Computed values

PBEsol ΔSCF on r2SCAN+rVV10 geometries run on bare Si(100), with buckled dimers (p(2×2)), surface Si atom (bonded to 3 Si, and to N of the adsorbate; 0.4 Å below the adsorbate-free surface's top heavy atom; one of 2 alike) beside intact adsorbed SiH(NMe2)3, coverage 0.85 per nm² (remark: its lab check passed, but had no case like this; at best metastable, as a reacted form is lower) finished: core-level Si 2p3/2 binding energy (from the vacuum level of the adsorbate-free surface, calibrated to one measured line) = 105.12 eV, core-level Si 2p3/2 binding-energy shift (relative to the substrate's own line) = 0.78 eV
LAK on r2SCAN geometries run on amorphous InGaZnO4 with a low mass density of 5.53 g cm⁻³, O atom (bonded to 1 In, 1 Ga and 2 Zn; 3.80 Å from the defect) at interstitial H (charge -1; as H on metal; nearest metals Zn at 1.7 Å, Ga at 1.8 Å, Zn at 2.2 Å, Ga at 2.9 Å and Ga at 3.1 Å) (remark: such values missed their lab check; a learned potential made the glass; usually not the lowest form at this charge) finished: quadrupole coupling C_Q of ¹⁷O = 3.31 MHz
ωB97M-V/C-PCM//B3LYP-D4 run on wet-etch step in which aqueous HF2⁻ cleaves the SiC or SiCO model cluster Si(OH)3-CH2SiH3 at the Si-C bond, 6 further explicit waters, etchant at 1 mol/L, associative path (remark: this method missed its lab check) finished: Gibbs energy barrier at 25 °C (largest rise from the reactants or any minimum reached first) = 146.5 kJ/mol, log10 of the Eyring rate per bond in s⁻¹ (25 °C, 1 mol/L of etchant) = -12.9
CCSD(T) with measured sublimation enthalpies run on reaction Ru(dmbd)(CO)3(g) + 3 N2H4(g) → Ru(s) + 6 HCN(g) + 3 CO(g) + 8 H2(g), dmbd: 2,3-dimethylbutadiene finished: reaction enthalpy at 298 K = 6.53 eV
rev-vdW-DF2 run on SiH3OC(CH3)(CHC(CH3)(O))_ads → acac_ads + SiH3_ads on PtSi(011) (Si termination, b < a < c), acac: acetylacetonate (remark: the saddle is mainly another motion than the bond's breaking) finished: O-Si distance in the transition state (breaking bond) = 1.74 Å, magnitude of the transition state's imaginary frequency (rigid slab) = 43 cm-1, net Bader charge on the adsorbate in the transition state = -0.30 e, zero-point correction to the forward barrier = -0.01 eV
r2SCAN+rVV10 run on amorphous SiO2 with one OH group to six Si (modelled as Si36O75H6), one CH4 molecule, at one cell's lowest site, centred 3.34 Å from the nearest atom of the undisturbed glass, closest contact H to H 2.57 Å, at rest (remark: the glass is a bond-switching model) finished: harmonic wavenumber of the guest with the glass held still (7th highest mode) = 1310 cm-1, harmonic wavenumber of the guest with the glass held still (8th highest mode) = 1310 cm-1, harmonic wavenumber of the guest with the glass held still (9th highest mode) = 1300 cm-1, harmonic wavenumber of the guest with the glass held still (10th highest mode) = 160 cm-1, harmonic wavenumber of the guest with the glass held still (11th highest mode) = 140 cm-1, harmonic wavenumber of the guest with the glass held still (12th highest mode) = 100 cm-1
HSE run on zinc-blende gallium(III) arsenide (space group F-43m), interstitial B, with the pure elements as reservoirs (remark: a lower state may be missing; not checked against measurements) finished: formation energy with Fermi level in mid gap = 3.99 eV, most stable charge with Fermi level in mid gap = 1 e, formation energy with Fermi level at valence band top (charge +1) = 3.31 eV, formation energy with Fermi level at valence band top (charge -1) = 5.48 eV
r2SCAN on HSE06 geometries run on monoclinic zirconium oxide, Si-on-Zr substitution, charge +1, spin 1/2, about C1 symmetry finished: net spin on all the O atoms = 1.03 electrons, net spin on all the Si atoms = 0.00 electrons, net spin on all the Zr atoms = -0.03 electrons
ωB97M-V without VV10//ωB97X-D3(BJ) run on gaseous GaH2(OtBu), name: (tert-butoxo)dihydridogallium finished: dipole moment = 1.16 D
r²SCAN run on Ru on Ti's site in amorphous TiB2, mean over sites (remark: not checked against measurements; a learned potential made the glass) finished: substitution energy (against bulk Ru and bulk Ti) = 1.23 eV
optB88-vdW//r2SCAN+rVV10 run on amorphous Al2O3 surface bearing 7.2 OH groups per nm², reaction Mo(CO)6 → Mo(CO)5* + CO at a full inhibitor layer of (dimethylamino)dimethyl(octyl)silane (bound by SiMe2(nOct)(NMe2) + H* → SiC10H23* + C2H7N; 2.7 per nm²), less one molecule per cell,, 1.11 nm² cell (remark: not checked against measurements; one patch of a glass that a learned potential made; the slab has a lower form) finished: reaction energy (from the separated reactants to the adsorbed products) = 0.40 eV
GGA-PBEsol run on Σ5 (310)[001] symmetric tilt grain boundary in bcc Fe (remark: the same calculation in r2SCAN missed its lab check) finished: grain boundary energy = 1.874 J/m²
ωB97M-V//ωB97X-D3(BJ) run on the gas-phase dissociative ionization e⁻ + TaCl5(OH2) → TaCl5 + H2O⁺ + 2 e⁻ (remark: not checked against measurements) finished: thermochemical threshold energy at 0 K = 13.23 eV
r2SCAN+rVV10//rev-vdW-DF2 run on RhO(CH2CHCH2)* dissociation into RhO* and CH2CHCH2* on Rh(211) (remark: this method puts whole depositions too far uphill; the slab's lower magnetic state isn't used) finished: reaction energy (each species adsorbed separately) = -0.36 eV
r2SCAN+rVV10 run on Mo(110) with half a monolayer of O adsorbed at three-fold hollows in a (2×1) pattern, C atom (bonded to 2 H, C and S) of intact adsorbed HexSH, coverage 0.89 per nm² (remark: at best metastable, as a reacted form is lower) finished: bond length C-H = 1.09 Å, bond length C-C = 1.52 Å, bond length C-S = 1.84 Å, height above the adsorbate-free surface's top heavy atom = 2.4 Å
HSE run on baddeleyite-type hafnium dioxide, Li-on-Hf substitution, charge -2, spin 1/2, about C1 symmetry, nucleus: O with 3 Hf at 2.03 to 2.16 Å, 2.8 Å from the atom with the most spin (remark: this charge is never the stable one) finished: principal ¹⁷O hyperfine value (smallest in size) = -0.24 MHz, principal ¹⁷O hyperfine value (middle in size) = -0.59 MHz, principal ¹⁷O hyperfine value (largest in size) = -19.9 MHz, core-polarization part of the isotropic ¹⁷O hyperfine coupling = 5.32 MHz